Calculated properties

[SevenNet-l3i5 (machine-learned potential)] Co-Pd-Ni compound Co7PdNi2 (space group P3m1): Voigt–Reuss–Hill shear modulus = 72.56 GPa, Hill-averaged Young's modulus = 195.5 GPa, single-crystal elastic constant C11 = 329.1 GPa, single-crystal elastic constant C12 = 196.4 GPa, single-crystal elastic constant C13 = 125.5 GPa, single-crystal elastic constant C33 = 363.9 GPa
[MACE-MPA-0 (machine-learned potential)] W2Ru5Cu (space group Amm2): Voigt–Reuss–Hill shear modulus = 116.0 GPa, Hill-averaged Young's modulus = 310.9 GPa, polycrystalline Poisson's ratio ν (Hill average) = 0.340, longitudinal acoustic velocity (polycrystalline average) = 5.905 km s⁻¹, polycrystalline transverse sound velocity = 2.908 km s⁻¹, Debye temperature from elastic constants = 401.7 K
[SevenNet-l3i5 (machine-learned potential)] Ti-Mn-Pd compound TiMnPd6 (space group P4/mmm), at 10 GPa: Voigt–Reuss–Hill shear modulus = 75.11 GPa, Hill-averaged Young's modulus = 202.1 GPa, single-crystal elastic constant C11 = 276.9 GPa, single-crystal elastic constant C12 = 181.7 GPa, single-crystal elastic constant C13 = 184.8 GPa, single-crystal elastic constant C33 = 306.1 GPa
[PET-OMat-S (machine-learned potential)] PdAu6Al (space group I4/mmm): Voigt–Reuss–Hill shear modulus = 15.70 GPa, Hill-averaged Young's modulus = 45.31 GPa, single-crystal elastic constant C11 = 150.1 GPa, single-crystal elastic constant C12 = 137.8 GPa, single-crystal elastic constant C13 = 121.6 GPa, single-crystal elastic constant C33 = 140.7 GPa